When Er on C's site in 4H-SiC [P63mc] (4H polytype, quasi-cubic (k) C site, charge +2, 1 unpaired electron, Er relaxed off the site, no free-carrier scattering, 1e20 defects/cm³, averaged over directions) is calculated with PBEsol (partly with r2SCAN force constants) + T-matrix and Boltzmann transport (remark: the same calculation in r2SCAN missed its lab check on dopants that give free carriers; the defect's scattering is probably a little low; leaves out scattering by the defect's spin or reorientation; from a small supercell, whose images affect the defect strongly), the suppression of the phonon thermal conductivity at room temperature is 82 % and the increase in thermal resistivity at room temperature is 10 m K/kW. When an As(In) center in bixbyite In2O3 (In position of site symmetry S6, defect charge +2, defect density 1E20/cm³, electron-phonon scattering not included) is calculated with PBEsol (partly with r2SCAN force constants) + T-matrix and Boltzmann transport (remark: the same calculation in r2SCAN missed its lab check on dopants that give free carriers; the defect's scattering is probably a little low), the suppression of the phonon thermal conductivity at room temperature is 7.9 % and the increase in thermal resistivity at room temperature is 6.7 m K/kW. We ran HSE06 (partly with r2SCAN force constants) + T-matrix and Boltzmann transport on a Ti(Zn) center in wurtzite OZn (defect charge +2, conc. 1E20 cm-3, w/o free-carrier scattering, directional avg.) (remark: the same calculation in r2SCAN missed its lab check on dopants that give free carriers; the defect's scattering is probably a little low) and found that its suppression of the phonon thermal conductivity at room temperature is 24 % and its increase in thermal resistivity at room temperature is 5.7 m K/kW. When interstitial W in zinc-blende GaAs [F-43m] (neutral, 1e20 defects/cm³) is calculated with r2SCAN + T-matrix and Boltzmann transport (remark: this method missed its lab check), the suppression of the phonon thermal conductivity at room temperature is 59 % and the increase in thermal resistivity at room temperature is 33 m K/kW. We ran HSE06 (partly with r2SCAN force constants) + T-matrix and Boltzmann transport on a Cu(Al) center in AlSb [F-43m] (net charge -2 per defect, number density 1 x 10^20/cm^3, scattering by free charge carriers excluded) (remark: the same calculation in r2SCAN missed its lab check on dopants that give free carriers; the defect's scattering is probably a little low) and found that its suppression of the phonon thermal conductivity at room temperature is 48 % and its increase in thermal resistivity at room temperature is 13 m K/kW. When a Zr(B) center in cubic BP (charge state +1, off-center Zr, free-carrier scattering neglected, defect concentration 1×10²⁰ cm⁻³) is calculated with HSE06 (partly with r2SCAN force constants) + T-matrix and Boltzmann transport (remark: the same calculation in r2SCAN missed its lab check on dopants that give free carriers; from a small supercell, whose images affect the defect strongly), the suppression of the phonon thermal conductivity at room temperature is 76 % and the increase in thermal resistivity at room temperature is 5.8 m K/kW. We ran HSE06 (partly with r2SCAN force constants) + T-matrix and Boltzmann transport on an As(Ga) center in α-Ga2O3 [R-3c] (defect charge +2, conc. 1E20 cm-3, w/o free-carrier scattering, directional avg.) (remark: the same calculation in r2SCAN missed its lab check on dopants that give free carriers; the defect's scattering is probably a little low) and found that its suppression of the phonon thermal conductivity at room temperature is 5.9 % and its increase in thermal resistivity at room temperature is 4.3 m K/kW. When an I(Si) center in diamond cubic Si (net charge +1 per defect, number density 1 x 10^20/cm^3, scattering by free charge carriers excluded) is calculated with PBEsol (partly with r2SCAN force constants) + T-matrix and Boltzmann transport (remark: the same calculation in r2SCAN missed its lab check on dopants that give free carriers; rough, as its electronic state depends on the k-points), the suppression of the phonon thermal conductivity at room temperature is 65 % and the increase in thermal resistivity at room temperature is 14 m K/kW. When a Nb(Si) center in zincblende GeSi [F-43m] (ordered configuration, -1 charge state, 2 unpaired spins, carrier scattering excluded, defect density 1e20 cm⁻³) is calculated with PBEsol (partly with r2SCAN force constants) + T-matrix and Boltzmann transport (remark: the same calculation in r2SCAN missed its lab check on dopants that give free carriers; leaves out scattering by the defect's spin or reorientation; from a small supercell, whose images affect the defect strongly; the real, disordered material conducts heat much less well), the suppression of the phonon thermal conductivity at room temperature is 66 % and the increase in thermal resistivity at room temperature is 18 m K/kW. When an As(i) center in beta-N4Si3 [P63/m] (q = +2, spin 1/2, defects at 1×10²⁶ m⁻³, phonon-electron scattering omitted, mean over crystal directions) is calculated with HSE06 (partly with r2SCAN force constants) + T-matrix and Boltzmann transport (remark: the same calculation in r2SCAN missed its lab check on dopants that give free carriers; the defect's scattering is probably a little low; leaves out scattering by the defect's spin or reorientation; this method makes the pure crystal's conductivity far too high; a defect's relative effect may be much too large; rough, as an atom is too loosely held to be harmonic), the suppression of the phonon thermal conductivity at room temperature is 41 %. We ran PBEsol (partly with r2SCAN force constants) + T-matrix and Boltzmann transport on interstitial O in zinc-blende AlAs [F-43m] (neutral, 1e20 defects/cm³) (remark: the same calculation in r2SCAN missed its lab check; from a small supercell, whose images affect the defect strongly; rough, as an atom is too loosely held to be harmonic) and found that its suppression of the phonon thermal conductivity at room temperature is 44 % and its increase in thermal resistivity at room temperature is 11 m K/kW. We ran HSE06 (partly with r2SCAN force constants) + T-matrix and Boltzmann transport on a Pd(C) center in C [Fd-3m] (defect charge +1, spin moment 1 μB, 1×10²⁰ defects per cm³, phonon-electron scattering not included) (remark: the same calculation in r2SCAN missed its lab check on dopants that give free carriers; leaves out scattering by the defect's spin or reorientation; rough, as its spin state depends on the k-points) and found that its suppression of the phonon thermal conductivity at room temperature is 83 % and its increase in thermal resistivity at room temperature is 1.9 m K/kW. When a Ge(Zn) center in GaInO4Zn [R3m] (orientationally averaged, ordered configuration, 1×10²⁰ cm⁻³ defects in the +2 charge state, without scattering by free carriers) is calculated with HSE06 (partly with r2SCAN force constants) + T-matrix and Boltzmann transport (remark: the same calculation in r2SCAN missed its lab check on dopants that give free carriers; the defect's scattering is probably a little low; the real, disordered material conducts heat much less well; probably a little high, from the phonon mesh), the suppression of the phonon thermal conductivity at room temperature is 17 % and the increase in thermal resistivity at room temperature is 8.3 m K/kW. When Al on Hf's site in monoclinic HfO2 [P21/c] (charge -1, no free-carrier scattering, 1e20 defects/cm³, averaged over directions) is calculated with HSE06 (partly with r2SCAN force constants) + T-matrix and Boltzmann transport (remark: the same calculation in r2SCAN missed its lab check on dopants that give free carriers; the defect's scattering is probably a little low; the host's anharmonic force constants fit less well than usual), the suppression of the phonon thermal conductivity at room temperature is 15 % and the increase in thermal resistivity at room temperature is 14 m K/kW. We ran HSE06 (partly with r2SCAN force constants) + T-matrix and Boltzmann transport on a Ga(Al) center in α-Al2O3 (isotropic average, with 1e20 neutral defects per cm³) (remark: the same calculation in r2SCAN missed its lab check) and found that its suppression of the phonon thermal conductivity at room temperature is 14 % and its increase in thermal resistivity at room temperature is 4.4 m K/kW. We ran PBEsol (partly with r2SCAN force constants) + T-matrix and Boltzmann transport on H on As's site in cubic BAs [F-43m] (neutral, H relaxed off the site, 1e20 defects/cm³) (remark: the same calculation in r2SCAN missed its lab check; from a small supercell, whose images affect the defect strongly) and found that its suppression of the phonon thermal conductivity at room temperature is 92 % and its increase in thermal resistivity at room temperature is 9.4 m K/kW. When an O(i) center in wurtzite AlN [P63mc] (defect charge -2, conc. 1E20 cm-3, w/o free-carrier scattering, directional avg.) is calculated with r2SCAN + T-matrix and Boltzmann transport (remark: this method missed its lab check on dopants that give free carriers; the defect's scattering is probably a little low), the suppression of the phonon thermal conductivity at room temperature is 66 % and the increase in thermal resistivity at room temperature is 5.5 m K/kW. When a C(i) center in B1 MgO (neutral charge state, spin moment 2 μB, defect density 1×10²⁰ cm⁻³) is calculated with r2SCAN + T-matrix and Boltzmann transport (remark: this method missed its lab check; leaves out scattering by the defect's spin or reorientation), the suppression of the phonon thermal conductivity at room temperature is 27 % and the increase in thermal resistivity at room temperature is 7.0 m K/kW. When a S(Ge) center in diamond-cubic Ge [Fd-3m] (defect charge +1, spin moment 1 μB, 1×10²⁰ defects per cm³, phonon-electron scattering not included) is calculated with PBEsol (partly with r2SCAN force constants) + T-matrix and Boltzmann transport (remark: the same calculation in r2SCAN missed its lab check on dopants that give free carriers; leaves out scattering by the defect's spin or reorientation; from a small supercell, whose images affect the defect strongly; the host's gap nearly or wholly closes in this functional; sensitive to a small gap between the defect's levels), the suppression of the phonon thermal conductivity at room temperature is 34 % and the increase in thermal resistivity at room temperature is 11 m K/kW. When an Al(In) center in zincblende AsIn [F-43m] (neutral, defect concentration 1 × 10²⁰ cm⁻³) is calculated with r2SCAN + T-matrix and Boltzmann transport (remark: this method missed its lab check; the host's gap nearly or wholly closes in this functional), the suppression of the phonon thermal conductivity at room temperature is 24 % and the increase in thermal resistivity at room temperature is 13 m K/kW.